crystal & symmetry & system & theory & remark & result \\
\hline
CaF2 & Fm-3m & vacancy of Ca, in its lowest form at each charge & hybrid DFT (HSE06) & the supercell may bias an open shell's anisotropy; not checked against measurements & lowest principal value of the elastic dipole (positive if it expands the crystal) (charge -1, Fermi level at the valence band top) 3.1 eV; middle principal value of the elastic dipole (positive if it expands the crystal) (charge -1, Fermi level at the valence band top) 7.3 eV; highest principal value of the elastic dipole (positive if it expands the crystal) (charge -1, Fermi level at the valence band top) 7.7 eV \\
HfN & Fm-3m & randomly placed B atoms on N sites, 12.0 per 100 lattice sites, or 24% of the N sites, atoms at rest, averaged over directions & LDA + Kubo-Greenwood on PBEsol geometries & not checked against measurements & residual resistivity 28.8 μΩ cm; residual resistivity per defect concentration 2.4 μΩ cm per % of sites \\
H₂S adsorbate on the (110) face of chlorinated rutile TiO₂, 2.6 terminal Cl/nm² and 2.6 bridging Cl/nm² & - & molecular adsorbate, areal density 0.87 nm⁻² & r²SCAN+rVV10 & - & shortest bond from adsorbate S to surface Ti 2.69 Å; shortest hydrogen bond (S-H···O, from the adsorbate's H to the acceptor) 2.24 Å; largest change in S-H bond length on adsorption 0.011 Å \\
β-Si₃N₄ & P6₃/m & Y_Si center & DFT (r2SCAN) & - & distance from the Y atom to its nearest neighbour, N (charge 0) 2.18 Å; displacement of the Y atom from the lattice site (charge 0) 2.12 Å; distance from the Y atom to its nearest neighbour, N (charge -1) 2.10 Å; displacement of the Y atom from the lattice site (charge -1) 0.19 Å \\
gas-phase dissociation SiHMe(OEt)⁺ → SiH(OEt) + CH3⁺ & - & - & ωB97M-V//ωB97X-D3(BJ) & not checked against measurements & dissociation energy at 0 K 5.64 eV \\
B-substituted Si (Fd-3m, dopant site fraction 3.12%, dopant density 1.5×10²¹ cm⁻³) & - & periodically repeated neutral dopants, lattice constants fixed at the undoped r2SCAN values, no SOC & LAK on r²SCAN geometries & the same calculation in HSE06 missed its lab check & optical effective mass (undoped host with as many holes in rigid bands) 0.409 m_e; unscreened plasma energy (undoped host with as many holes in rigid bands) 2.29 eV \\
3C-SiC & - & Auᵢ center, N_defect = 1e20 cm^-3, charge state +1, free-carrier scattering omitted & r²SCAN + T-matrix and Boltzmann transport & this method missed its lab check on dopants that give free carriers; the defect's scattering is probably a little low & lattice thermal conductivity at 300 K (free paths limited by boundaries to 20 nm) 26.0 W/(m K); lattice thermal conductivity at 300 K (free paths limited by boundaries to 100 nm) 51.6 W/(m K); lattice thermal conductivity at 300 K (free paths limited by boundaries to 1000 nm) 77.5 W/(m K) \\
a-InGaZnO₄ cooled at a rate of 3 × 10¹² K/s & - & O atom (bonded to 1 In, 1 Ga and 1 Zn; 3.86 Å from the defect) at interstitial H (charge -1; as a hydroxyl; nearest metals In at 2.3 Å, Ga at 2.5 Å, In at 2.5 Å, Ga at 2.8 Å and Zn at 3.0 Å) & DFT (r2SCAN) & such values missed their lab check; a learned potential made the glass; metals trap two of the electrons, and in HSE06 such forms are almost never as stable as charge +1 & quadrupole coupling C_Q of ¹⁷O 4.02 MHz; field-gradient asymmetry η 0.79 \\